Computed values

When a two-dimensional structure of HfSn2Te6 is calculated with GGA-PBEsol, the E_vac − EF is 5.10 eV. We ran rSCAN on a sheet of TaS2 and found that its E_vac − EF is 6.14 eV. When a sheet of AgSbGa2S5 is calculated with MS2 (remark: doubtful), the E_vac − EF is 3.81 eV. When a two-dimensional structure of VBr3 is calculated with r²SCAN, the E_vac − EF is 6.02 eV.